Calculated properties

* As1 Ni2 S2 [P63/mmc]: r2SCAN+rVV10 average Bader volume of Ni 10.1 Å^3, average Bader volume of As 15.6 Å^3, average Bader volume of S 19.9 Å^3
* Lu15 O24 Zr1 [C2]: r²SCAN average Bader volume of Lu 12.4 Å^3, average Bader volume of Zr 11.4 Å^3, average Bader volume of O 14.9 Å^3